Computed values

According to r2SCAN+D3(BJ), CdI2-type zirconium(IV) telluride has a lattice constant a of 3.985 Å, a lattice constant c of 6.705 Å, a density of 6.240 g/cm³ and a mean distance to the nearest neighbour of 2.902 Å. Experimentally, it has a = 3.95, c = 6.63 Å (octahedral coordination) and a density of 6.38 g/cm³.